Simulation summary

compound  space group  system  theory  result
MnRhIr  P4/mmm, no. 123  -  r²SCAN  total magnetic moment per atom 0.00 μ_B/atom
Y12Ru2Cu3Ag2  Imm2  no spin  r²SCAN  computed bandgap 0.00 eV
LiPd₂GaO₆  C2/c, no. 15  -  r²SCAN  calculated density 5.61 g cm⁻³; E_coh per atom 4.10 eV atom⁻¹
HfNi₂ZnSb₂  R3m, no. 160  -  r²SCAN  calculated density 9.28 g cm⁻³; formation energy ΔE_cp relative to the most competing phases 20 meV atom⁻¹; E_coh per atom 4.18 eV atom⁻¹; total DOS at the Fermi energy 0.16 per eV per atom
SrCaMn₂O₆  C222₁, no. 20  -  r²SCAN+U  mean atomic volume 11.3 Å³/atom
MnF₃  C2/c, no. 15  transition: Curie  PBE force theorem, mean field  MFA Curie temperature from force-theorem J_ij 167 K
MnNi₄Ge  F4̄3m, no. 216  -  r²SCAN+rVV10  formation enthalpy -0.03 eV atom⁻¹
CuIrTe₂  P3̄m1, no. 164  -  r²SCAN+D4  mean atomic volume 20.3 Å³/atom
NaMn2F6  Cmmm  -  r²SCAN+U  total magnetic moment per atom 0.00 μ_B/atom
Ti₅Sb₃  P6₃/mcm, no. 193  -  PBEsol  calculated density 6.83 g cm⁻³; total DOS at the Fermi energy 1.29 per eV per atom
CsGdPt6Be2  P6/mmm  -  r²SCAN  B_0 54 GPa
cubic perovskite KMgBr₃  -  -  HSE06  computed bandgap 4.05 eV